Calculated properties

r2SCAN run on Sn on Zn's site with added H near the interface of amorphous Al2O3 on ZnO(11-20), ZnO side of interface 1, d = 2.3 Å (remark: one site in one model; not checked against measurements) finished: hydrogen binding energy relative to the interstitial 5.5 Å inside ZnO, with the Fermi level at the valence band maximum of ZnO (positive if bound) = 0.17 eV, H trapping energy relative to the H interstitial 5.5 Å into ZnO (positive = bound), EF at the gap center of ZnO = 0.17 eV, binding energy (bound if positive) versus interstitial H at a depth of 5.5 Å in ZnO, Fermi energy at the CBM of ZnO = 0.17 eV